Computed values

We ran HSE06 on O$_6$ScY$_3$ (R$\bar{3}$) and found that its minimum vertical separation between the two lowest conduction bands near the CBM (HSE06, up to 5 eV) is 0.25 eV. When CdO$_5$Ti$_2$ (Cmcm) is calculated with HSE06, the minimum vertical separation between the two lowest conduction bands near the CBM (HSE06, up to 5 eV) is 0.12 eV. We ran HSE06 on pseudobrookite-type aluminium titanate and found that its minimum vertical separation between the two lowest conduction bands near the CBM (HSE06, up to 5 eV) is 0.00 eV. We ran HSE06 on Ga$_5$La$_3$O$_{14}$Zr (P321) and found that its minimum vertical separation between the two lowest conduction bands near the CBM (HSE06, up to 5 eV) is 1.05 eV. When O$_6$Sn$_2$Ti (P4$_2$/mnm) is calculated with HSE06, the minimum vertical separation between the two lowest conduction bands near the CBM (HSE06, up to 5 eV) is 0.96 eV. We ran HSE06 on Ba$_8$In$_8$O$_{19}$ (Cm) and found that its minimum vertical separation between the two lowest conduction bands near the CBM (HSE06, up to 5 eV) is 0.88 eV. When double perovskite Ba$_2$O$_6$ScTa (Fm$\bar{3}$m) is calculated with HSE06, the minimum vertical separation between the two lowest conduction bands near the CBM (HSE06, up to 5 eV) is 0.00 eV. We ran HSE06 on La$_3$O$_6$Y (Ia$\bar{3}$) and found that its minimum vertical separation between the two lowest conduction bands near the CBM (HSE06, up to 5 eV) is 0.81 eV. We ran HSE06 on Ga$_2$GeMgN$_4$ (I$\bar{4}$2m) and found that its minimum vertical separation between the two lowest conduction bands near the CBM (HSE06, up to 5 eV) is 0.99 eV. We ran HSE06 on zircon-type scandium vanadate (I4$_1$/amd) and found that its minimum vertical separation between the two lowest conduction bands near the CBM (HSE06, up to 5 eV) is 0.85 eV. When BaInNbO$_6$Sr (F$\bar{4}$3m) is calculated with HSE06, the minimum vertical separation between the two lowest conduction bands near the CBM (HSE06, up to 5 eV) is 0.00 eV. We ran HSE06 on strontium metaniobate (P2$_1$/c) and found that its minimum vertical separation between the two lowest conduction bands near the CBM (HSE06, up to 5 eV) is 0.09 eV. We ran HSE06 on praseodymium zirconate pyrochlore (remark: without spin-orbit coupling) and found that its minimum vertical separation between the two lowest conduction bands near the CBM (HSE06, up to 5 eV) is 0.87 eV. We ran HSE06 on pyrochlore yttrium dititanate (Fd$\bar{3}$m) and found that its minimum vertical separation between the two lowest conduction bands near the CBM (HSE06, up to 5 eV) is 0.00 eV. We ran HSE06 on perovskite LuNdO$_3$ (remark: without spin-orbit coupling) and found that its minimum vertical separation between the two lowest conduction bands near the CBM (HSE06, up to 5 eV) is 0.55 eV. We ran HSE06 on yttrium orthovanadate (I4$_1$/amd) and found that its minimum vertical separation between the two lowest conduction bands near the CBM (HSE06, up to 5 eV) is 0.73 eV.